Calculated properties

| compound | symmetry | case | method | result |
|---|---|---|---|---|
| La11In20SbO48 | F222 | - | HSE06 | total magnetic moment per atom 0.00 μB/atom |
| sodium magnesium bromide Na2MgBr4 | Cmmm | (201)-oriented surface | r²SCAN+rVV10 | surface formation energy 0.22 J/m2 |
| titanium tin oxide TiSn2O4 | P42/mbc | - | r²SCAN+rVV10, averaged at 300 K | direction-averaged hole mass 1.13 mₑ |
| zirconium germanide Zr5Ge3 | P63/mcm | - | a learned potential, on slabs that it relaxed and DFT didn't | weighted surface energy ⟨γ⟩ from the Wulff construction (slabs optimised with an ML potential, not with DFT) 2.10 J/m2; area fraction of the dominant facet family in the Wulff shape (MLIP-relaxed slabs, no DFT relaxation) 31 %; equilibrium crystal shape (ECS) flatness (slabs relaxed by ML potential, not DFT) 1.122; Wulff shape elongation (MLIP-relaxed slabs, no DFT relaxation) 1; equilibrium morphology sphericity (slabs optimised by ML potential, not by DFT) 0.97 |
| Li3GaGeO5 | Pna21 | - | r2SCAN | mean atomic volume 10.6 Å³/atom |
| niobium cobalt ruthenium boride Nb16CoRu8B16 | P1 | no spin | r2SCAN | mean atomic volume 11.9 Å³/atom |
| calcium hafnium oxide Ca2HfO4 | Pbam | (111)-oriented surface | HSE06, as a correction to r²SCAN+rVV10 | ionization energy (HSE06) 5.94 eV; electron affinity χ of the lowest-energy surface calculated with HSE06 0.46 eV |
| orthorhombic perovskite ScVO3 | - | - | r²SCAN+U | shear modulus of elasticity 82 GPa; elastic modulus (E) 217 GPa |